{"compound": "BaAg2GeSe4", "space_group": "I222", "method": "r2SCAN+rVV10", "total magnetic moment per atom [μB/atom]": 0.00}
{"compound": "BiSeBr", "space_group": "Pmn21, No. 31", "method": "r2SCAN+D4", "ΔE_f [eV/atom]": -0.60}
{"compound": "LiCH3S", "space_group": "P21/m, No. 11", "method": "r2SCAN+D4, averaged at 300 K", "direction-averaged hole mass [m0]": 2.11}
{"compound": "BiHgNa", "space_group": "F-43m, No. 216", "method": "r2SCAN", "energy relative to competing phases [meV atom⁻¹]": -13, "N(E_F) [per eV per atom]": 0.13}